Q: What does PET-OMAD-S (machine-learned potential) give for Pb3CdTe4 (space group Pmmm) (under biaxial strain of +2% in the (001) plane, other dimensions fixed)?
A: The strain energy is 7.181 meV per atom and the average in-plane normal stress (+ tensile, − compressive) is 1.714 GPa.

Task: estimate the rigid-ion Morse (force field) result for MgO (magnesium oxide) (space group P4_2/mnm) (-0.5% [110] uniaxial strain).
Answer: strain energy 0.079 meV per atom and σ (uniaxial, tension positive) -0.396 GPa